Calculated properties

We ran r²SCAN+U on perovskite CrGdO3 and found that its nearest-neighbour Cr–O distance is 1.98 Å and its nearest-neighbour Gd–O distance is 2.28 Å. When CdCl2·2H2O (space group C2/m) is calculated with r²SCAN with spin–orbit coupling, the spin splitting ΔEVB is 0.00 meV, the k-linear spin-splitting coefficient of the valence band is 0.00 eV Å, the CB spin splitting is 0.00 meV and the spin-splitting strength α in the conduction band is 0.00 eV Å. When fluorite-type MnF2 is calculated with r²SCAN+U, the bulk modulus K is 116 GPa. In the lab, MnF2 (rutile, P42/mnm) shows a bulk modulus of 89.1 GPa (293 K, isothermal, Hill average of single-crystal constants, pulse ultrasonic). When ZnZrHf4 (space group P4/mmm) is calculated with r²SCAN, the average partial charge on hafnium by Bader partitioning is 0.25 e, the average partial charge on zirconium by Bader partitioning is 0.17 e and the average partial charge on zinc by Bader partitioning is -1.15 e.